Calculated properties

When a surface Ir atom (bonded to H and 9 Ir; level with the adsorbate-free surface's top heavy atom; one of 2 alike) beside reacted Si2H6 (split into H2Si2 (on Ir) and 4 × H (on Ir)) on pristine iridium (111) substrate (coverage 0.98 per nm²) is calculated with RPBE ΔSCF on r²SCAN+rVV10 geometries (remark: its lab check passed, but had no case like this; other products may be lower), the Ir 4f7/2 core-level binding energy relative to EF (calibrated against one experimental peak) is 60.35 eV and the XPS chemical shift of Ir 4f7/2 from the substrate component is -0.46 eV.